Computed values

Compound  Symmetry  Case  Functional  Remark  Result
Mn4CuS8  F-43m  -  PBEsol+DMFT  not the ground state  largest long-lived d-shell local moment in the paramagnetic state 3.015 Bohr magnetons; largest equal-time local magnetic moment of any d shell 3.279 Bohr magnetons
TiMo2  Fd-3m  Mn on the Mo site, 1 in 16  r2SCAN meta-GGA  -  substitution energy 0.23 eV
RbCuO2(100) slab  Cmcm  9.7 Å film  HSE06 hybrid DFT  -  electron affinity χ 2.04 eV
Co4Ni8Cu  C2/m  -  r2SCAN meta-GGA  -  computed E_gap 0.00 eV
BaMgAuGa2  Imm2  (100) surface, 11.1 Å film  MS2  -  DOS near EF (about ±0.2 eV) 0.674 states/eV per atom
Sr3Ag2Ga7  C2/m  neutral Ag antisite on the Ga site (site 1 of 3), 36-atom cell  AM05  -  DOS near EF (about ±0.4 eV) 0.404 states/eV per atom
Si2SSe3  Cm  Sb on the Se site (site 3 of 3), 1 in 18  DFT-LDA  -  net spin magnetic moment per cell 1 Bohr magnetons; highest spin magnetic moment among all atomic sites 0.763 Bohr magnetons
LiH3NI  P2_1  Na on the Li site, 1 in 12  DFT (PBEsol)  -  computed largest gap near EF 3.779 eV; computed HOMO-LUMO gap 3.779 eV
K4LiCuAsSb  Cm  -  DFT-LDA  doubtful: it includes the strain energy of another functional's geometry  mixing energy relative to K4Cu2AsSb and K4Li2AsSb in the Amm2 structure -6.753 meV atom⁻¹
δ-Al3Ni2  -  Mn on the Al site (6-fold site), 1 in 18  HSE06 hybrid DFT  -  substitution energy 1.39 eV
GaAl3N2Sb2  Cmm2  Se on the Sb site, 1 in 8  DFT (PBEsol)  -  DOS near EF (about ±0.4 eV) 0.228 states/eV per atom
Ga8Te3Se4S  P1  As on the Te site (site 1 of 3), 1 in 6  DFT-LDA  -  computed HOMO-LUMO gap 0.000 eV